With HSE06, we obtain for Rb5As2Br2 (C2/m) a theoretical band gap of 0.00 eV.
Calculations on AgNO2 (Imm2) with HSE06 yield a theoretical band gap of 2.66 eV.
Calculations on La2ZnSnO6 (P21/c) with HSE06 yield a theoretical band gap of 4.74 eV.
Calculations on Pb8Ge7SiF48 (P-1) with PBE0 yield a theoretical band gap of 7.58 eV.
Calculations on La3Re2O10 (C2/m) with r2SCAN yield a theoretical band gap of 0.48 eV.
Calculations on Tb3NS3 (Pnma) with r²SCAN+D4 (remark: 4f levels left out) yield a theoretical band gap of 1.66 eV.
With HSE06, we obtain for Ba2Ti11O24 (P-1) a theoretical band gap of 4.24 eV.
Calculations on LaScSb (I4/mmm) with r2SCAN yield a theoretical band gap of 0.00 eV.
With HSE06, we obtain for MgHfO3 (I4/mcm) a theoretical band gap of 3.55 eV.
Calculations on LuBi3Cu4W8O32 (P-1) with HSE06 yield a theoretical band gap of 2.54 eV.
With r2SCAN, we obtain for Ag2InAlTe4 (I-4) a theoretical band gap of 1.06 eV.
Calculations on Lu2Se (P63/mmc) with r2SCAN yield a theoretical band gap of 0.00 eV.
Calculations on Y2Si2O7 (Fd-3m) with r2SCAN yield a theoretical band gap of 5.55 eV.
Calculations on Ba3Fe3SbSi2O14 (P321) with HSE06 yield a theoretical band gap of 4.03 eV.
Calculations on ScIn31O48 (R3) with r²SCANh yield a theoretical band gap of 2.79 eV.
Calculations on MgZn7Ga16Ge8N32 (I-42m) with r²SCANh yield a theoretical band gap of 2.94 eV.